DFT results

Crystal & Space group & Functional & Average volume per atom [Å^3/atom] \\
\hline
Ge$_2$S$_2$SeTe & Cm & r2SCAN+rVV10 & 23 \\